DFT results

one-shot HSE06 on r2SCAN+rVV10 orbitals and geometries predicts that a free-standing HfO2 slab (parent phase: polar orthorhombic Pca21, orientation: (111), cation layers: 5) (polar axis c, at -3% biaxial strain, with 1 × (OH⁻ added on the positive face and H⁺ added on the negative face) per 42 Å² cell) (remark: this method missed its lab check; sensitive to the arrangement of H; the k-mesh can miss a band edge) has an E_vac − E_VBM(bulk) at the positive polar surface of 7.51 eV and an ionization energy (IE) from the bulk VBM at the face with negative polarization charge of 7.47 eV.